formula & symmetry & method & remark & energy of formation [eV per atom] \\
\hline
ZrSiP2 & Pm & rVV10 & - & -0.71 \\
trigonal BaCaCu$_{2}$Ag$_{2}$ & P$\bar{3}$m1 & WC & doubtful: it includes the strain energy of another functional's geometry & -0.14 \\
cubic Mg$_{6}$TiO$_{8}$ & Fm$\bar{3}$m & r2SCAN meta-GGA & - & -3.03 \\
MoVSe4 & P-6m2 & DFT-LDA & doubtful & -0.73 \\